DFT results

* RhAg8 in I4/mmm, neutral Ag vacancy (next to 11 Ag and 1 Rh), 27-atom cell, Rh-rich: HSE06 (remark: doubtful: it includes the strain energy of another functional's geometry) defect formation energy 1.07 eV
* Sr2RhCoSi2 in P-4m2, No. 115, neutral Vac_Co, 24-atom cell, μi = μi(pure element): r2SCAN defect formation energy 1.86 eV
* HfTi2SnS8 in P2/m, No. 10, neutral Vac_S (next to 2 Sn and 1 Ti), 24-atom cell, μi = μi(pure element): MACE-MPA-0+D3(BJ) (machine-learned potential) defect formation energy 1.57 eV
* ScPd5Te in P4/mmm, No. 123, neutral Vac_Sc, 28-atom cell, μi = μi(pure element): r2SCAN+rVV10 (remark: doubtful: it includes the strain energy of another functional's geometry) defect formation energy 4.43 eV